First-principles data

Calculations on a free-standing HfO2 slab (parent phase: monoclinic P21/c, orientation: (111), cation layers: 6) (bare, doped with 1 Si for Hf per 49 Å² cell, dopants in the middle layers) with r2SCAN+rVV10 (remark: not checked against measurements) yield an average effective coordination number of Si of 5.3, an avg. bond length (Si) of 1.822 Å, an average Bader charge of Si of 3.20 e and a bond-vector change averaged over bonds far from the dopants of 0.05 Å.